DFT results

With DFT (PBEsol), we obtain for the neutral Cu interstitial in 4H-zinc sulphide (supercell size: 32 atoms) a largest host-atom relaxation distance of 0.165 Å.
With DFT-LDA, we obtain for the neutral Li interstitial in GeC7 (space group P-43m, cubic) (supercell size: 32 atoms) a largest host-atom relaxation distance of 0.116 Å.
With DFT (r2SCAN), we obtain for the neutral Cu interstitial in In5PAs4 (space group Cm, monoclinic) (supercell size: 30 atoms) a largest host-atom relaxation distance of 0.080 Å.
Calculations on the neutral Cd self-interstitial in Cd4SSe2Te (space group Pm, monoclinic) (-1% biaxial epitaxial strain on (001) (ordered-phase indexing), 32-atom simulation cell) with DFT (PBEsol) yield a largest host-atom relaxation distance of 0.178 Å.
With DFT (PBEsol), we obtain for a neutral Re interstitial in hcp Re (space group P63/mmc) (36-atom cell) (remark: doubtful: the cell's symmetry or starting geometry may have kept it from a lower structure) a largest host-atom relaxation distance of 0.451 Å.
Calculations on the neutral Si self-interstitial in PbGeSi14 (space group P-42m, tetragonal) (supercell size: 32 atoms) with DFT (PBEsol) yield a largest host-atom relaxation distance of 2.254 Å.
Calculations on the neutral Li interstitial in rock-salt tin(II) telluride (supercell size: 32 atoms) with DFT (PBEsol) yield a largest host-atom relaxation distance of 0.237 Å.
With DFT (PBEsol), we obtain for the neutral Ti self-interstitial in Ti2PbBaO6 (space group I4mm, tetragonal) (supercell size: 30 atoms) a largest host-atom relaxation distance of 0.506 Å.
Calculations on a neutral H interstitial in Mo (space group Im-3m) (32-atom cell) with DFT (PBE) yield a largest host-atom relaxation distance of 0.076 Å.
Calculations on the neutral Li interstitial in BaO2 (barium peroxide) (space group Immm, orthorhombic) (24-atom supercell at -1.6% (100) epitaxial strain) with DFT (PBEsol) yield a largest host-atom relaxation distance of 0.217 Å.
With DFT (PBE), we obtain for a neutral Pt interstitial in Pt (space group Fm-3m) (27-atom cell) a largest host-atom relaxation distance of 0.389 Å.
Calculations on the neutral Cu self-interstitial in CuAl2 (space group P-3m1, trigonal) (supercell size: 27 atoms) with DFT (PBE) yield a largest host-atom relaxation distance of 0.308 Å.